Simulation summary

formula & symmetry & method & absorption of a small sphere in water (400 to 700 nm) [μm²/μm³] & absorption of a small sphere in water (700 to 1350 nm) [μm²/μm³] \\
\hline
La5SnTe4 & I4/m, no. 87 & r2SCAN+rVV10 & 18 & 15 \\
Ti3Rh2Ga3 & P-62m, no. 189 & r2SCAN & 12 & 3.7 \\
TiCo3Ga2 & P4/mmm, no. 123 & r2SCAN & 9.6 & 5.1 \\
Au4Ga2Sn & R-3m, no. 166 & r2SCAN & 11 & 2.3 \\
Mg3RhIr2Ga3 & P-62m, no. 189 & r2SCAN & 18 & 4.5 \\
Hf2MnRu & P4/mmm & r2SCAN & 13 & 6.6 \\
Sr3Ir4Ge4 & I-43m, no. 217 & r2SCAN & 17 & 7.8 \\
Y4ZnS2 & Cmcm, no. 63 & r2SCAN & 25 & 8.6 \\
Ta4NbSn & C2/m, no. 12 & r2SCAN & 11 & 4.2 \\
Ti4Nb4Ir & I4/mmm, no. 139 & r2SCAN & 12 & 3.7 \\
HfZrRh & I4mm, no. 107 & r2SCAN & 13 & 5.2 \\
C15 HfW2 & - & r2SCAN & 8.9 & 3.4 \\
Y2Pd4InGe3 & P-4m2, no. 115 & r2SCAN & 25 & 6.3 \\
RbAu2Pb2 & C2/m, no. 12 & r2SCAN & 18 & 7.2 \\
La2Ir3PdSb4 & P-4m2, no. 115 & r2SCAN & 16 & 8.8 \\
Sc3SbTe2 & C2/c & r2SCAN+rVV10 & 13 & 16 \\
ScNbGaC & P-6m2 & r2SCAN & 15 & 4.0 \\
Sc3RuPd2Ga3 & P-62m, no. 189 & r2SCAN & 12 & 6.7 \\
Cr2MnCo & P4mm, no. 99 & r2SCAN & 8.2 & 2.9 \\
Mg3NiRh2Sn3 & P-62m, no. 189 & r2SCAN & 19 & 4.4 \\
Ca2Pt6Si3 & P-62m, no. 189 & r2SCAN & 15 & 5.9 \\
GaSiP3 & Pnma, no. 62 & r2SCAN & 5.1 & 0.63 \\
LaWC2 & Pnma, no. 62 & r2SCAN & 14 & 5.8 \\
FeCo2GaN & P4/mmm, no. 123 & r2SCAN & 14 & 4.5 \\